First-principles data

- vanadium on W's site in free-standing monolayer WS2 (2H) under 2% biaxial compression: r²SCAN+rVV10 (remark: such values missed their lab check) transition level above valence band (0/-1) 0.55 eV, transition level below conduction band (0/-1) 1.56 eV, transition level relative to the vacuum level (0/-1) -5.31 eV
- B-Nb2O5 in C2/c, Mo on Nb's site: HSE (remark: less sure for a partly filled d or f shell; a charge may not be stable; the host's gap is unsure) transition level above valence band (0/-1) 3.48 eV, transition level below conduction band (0/-1) 0.69 eV, transition level above valence band (-1/-2) 3.49 eV, transition level below conduction band (-1/-2) 0.68 eV, transition level above valence band (-2/-3) 4.15 eV, transition level below conduction band (-2/-3) 0.02 eV
- α-silicon nitride, Hf_Si, Wyckoff position 6c, coordinated by 4 N at an average distance of 1.74 Å: r²SCAN with HSE06 band edges (remark: spin-orbit coupling matters here, and is left out; less sure for a partly filled d or f shell; an unsure finite-size correction; the carriers may be the host's own; a charge may not be stable; the host's gap may be too narrow) transition level above valence band (-2/-3) 5.68 eV, transition level below conduction band (-2/-3) 0.45 eV, transition level above valence band (-3/-4) 5.83 eV, transition level below conduction band (-3/-4) 0.30 eV
- interstitial Mo solute atom in hydrogen-containing amorphous silicon nitride (SiN:H, 20% H), averaged over cells with only the lowest-energy site of each counted: r²SCAN (remark: not checked against measurements; the glass is a bond-switching model) transition level above valence band (+1/0) 2.11 eV
- S_Ge substitutional impurity in free-standing monolayer GeS with a puckered honeycomb lattice: HSE (remark: the same atoms are lower as another defect; a charge is only barely stable; such values missed their lab check) transition level above valence band (+1/0) 0.13 eV, transition level below conduction band (+1/0) 2.33 eV, transition level relative to the vacuum level (+1/0) -5.46 eV
- single N-for-O substitution in an amorphous oxide with cation composition In:Ga:Zn = 3:1:2, host O site with Ga/Zn/Zn/In neighbours originally at 1.85/2.02/2.05/2.11 Å: r²SCAN (remark: a learned potential made the glass; not checked against measurements, and a related check on crystals missed; one site in one model; includes a lasting rearrangement of the glass) transition level above valence band (+1/-1) 0.82 eV
- diamond cubic Si in Fd-3m, interstitial vanadium (V, which isn't a vacancy), net spin 4 μB at charge +1 and 5 μB at charge 0: DD-r²SCAN (remark: the spin is unsure; this level is far from its measurements) transition level above valence band (+1/0) 0.86 eV, transition level below conduction band (+1/0) 0.29 eV
- β-gallium oxide in No. 12, nearest-neighbor H_i–V_O pair, on O bonded to 4 Ga at 2.01 Å on average, magnetization 0 μB per cell at charge +3 and 1 μB per cell at charge +2, not the lowest-energy form at charge +2: HISS (remark: one charge is never the lowest (negative U); the pair isn't bound at some charges; this method missed its lab check) transition level above valence band (+3/+2) 4.38 eV, transition level below conduction band (+3/+2) 1.01 eV
- S-site Ni in free-standing 2H-MoS2 single layer: HSE (remark: such values missed their lab check) transition level above valence band (+1/0) 0.51 eV, transition level below conduction band (+1/0) 1.71 eV, transition level relative to the vacuum level (+1/0) -5.86 eV, transition level above valence band (0/-1) 1.95 eV, transition level below conduction band (0/-1) 0.27 eV, transition level relative to the vacuum level (0/-1) -4.43 eV
- HfSiO4 in I41/amd, Zn on Hf's site, in its lowest form at each charge: HSE (remark: not checked against measurements) transition level above valence band (0/-2) 1.21 eV, pressure coefficient of the transition level's height above the valence band (0/-2) -1 meV/GPa, pressure coefficient of the transition level's depth below the conduction band (0/-2) 26 meV/GPa
- N on O's site in amorphous InGaZnO4, at an O site originally bonded to Zn at 1.91 Å, In at 2.16 Å, In at 2.16 Å, In at 2.29 Å: HSE (remark: a learned potential made the glass; not checked against measurements, and a related check on crystals missed; one site in one model) transition level above valence band (+1/-1) 1.30 eV
- hexagonal boron nitride, P_N: r²SCAN+rVV10 with HSE06 band edges + a polaron self-interaction correction (remark: may be too deep; the host's gap may be too narrow) transition level above valence band (+1/0) 0.70 eV, transition level below conduction band (+1/0) 4.81 eV
- MgO in Fm-3m, B on Mg's site next to N on O's site, in its lowest form at each charge: r²SCAN (remark: not checked against measurements) transition level above valence band (0/-2) 5.38 eV, pressure coefficient of the transition level's height above the valence band (0/-2) 39 meV/GPa, pressure coefficient of the transition level's depth below the conduction band (0/-2) 22 meV/GPa
- neighbouring pair of S vacancies in one S sublayer of free-standing monolayer 1T-ZrS2: r²SCAN+rVV10 (remark: a shallow level, mostly set by the cell's size; depends on the cell's size; such values missed their lab check) transition level above valence band (+1/0) 1.33 eV, transition level below conduction band (+1/0) 0.21 eV, transition level relative to the vacuum level (+1/0) -5.47 eV
- alpha-quartz SiO2 in P3221, Ir on Si's site, net spin 2 μB at charge -1 and 1 μB at charge -2: HSE transition level above valence band (-1/-2) 6.45 eV, transition level below conduction band (-1/-2) 1.37 eV
- cubic diamond (carbon), C_i, energetically preferred configuration in each charge state: HSE (remark: the spin is unsure) transition level above valence band (+1/0) 1.09 eV, pressure coefficient of the transition level's height above the valence band (+1/0) 1 meV/GPa, pressure coefficient of the transition level's depth below the conduction band (+1/0) 4 meV/GPa
- wurtzite gallium nitride in No. 186, nearest-neighbor H_i–Sc_Ga pair, M_tot = 1 μ_B at q = 0, M_tot = 0 μ_B at q = -1: HSE (remark: one charge is never the lowest (negative U); the pair isn't bound at some charges) transition level above valence band (0/-1) 1.59 eV, transition level below conduction band (0/-1) 1.62 eV
- 4H-SiC in P63mc, Ru on Si's site, on the 2b site with 4 C neighbours at a mean 1.89 Å: G0W0 from r²SCAN + r²SCAN relaxation energies (remark: less sure for a partly filled d or f shell; the host's gap may be too narrow; not converged with the cell's size; not checked against measurements) transition level above valence band (+1/0) 0.97 eV, transition level above valence band (0/-1) 2.87 eV
- rhombohedral Sb2Te3 in R-3m, interstitial Al: HSE (remark: an unsure finite-size correction; a lower state may be missing; spin-orbit coupling matters here, and is left out; a charge may not be stable; this method missed its lab check) transition level above valence band (+3/+1) 0.09 eV, transition level below conduction band (+3/+1) 0.34 eV
- Mg atom inserted into amorphous GeO2, averaged over cells with only the lowest-energy site of each counted: HSE06 on r²SCAN geometries (remark: not checked against measurements; a learned potential made the glass; a charge between them is left out, as it didn't stay on the guest) transition level above valence band (+2/0) 3.19 eV
- wurtzite aluminum nitride in No. 186, nearest-neighbor N_i–H_i pair, energetically preferred configuration in each charge state: HSE (remark: not checked against measurements) transition level above valence band (+1/0) 1.89 eV, pressure coefficient of the transition level's height above the valence band (+1/0) -7 meV/GPa, pressure coefficient of the transition level's depth below the conduction band (+1/0) 50 meV/GPa
- ceria (CeO2) in No. 225, Y_Ce: DD-RSH-CAM (remark: r2SCAN misplaces the host's 4f levels; this method missed its lab check) transition level above valence band (+3/+2) 0.86 eV, transition level below conduction band (+3/+2) 4.27 eV, transition level above valence band (+2/+1) 1.52 eV, transition level below conduction band (+2/+1) 3.62 eV, transition level above valence band (+1/-1) 1.57 eV, transition level below conduction band (+1/-1) 3.57 eV
- ferroelectric LiTaO3 in R3c, Hf on Li's site: HSE (remark: spin-orbit coupling matters here, and is left out; less sure for a partly filled d or f shell; the host's gap is unsure) transition level above valence band (+3/+2) 5.17 eV, transition level below conduction band (+3/+2) 0.32 eV
- P adsorbed on free-standing single-layer 2H-MoSe2: HSE (remark: the same atoms are lower as another defect; such values missed their lab check) transition level above valence band (+1/0) 0.39 eV, transition level below conduction band (+1/0) 1.59 eV, transition level relative to the vacuum level (+1/0) -5.33 eV, transition level above valence band (0/-1) 1.72 eV, transition level below conduction band (0/-1) 0.26 eV, transition level relative to the vacuum level (0/-1) -4.00 eV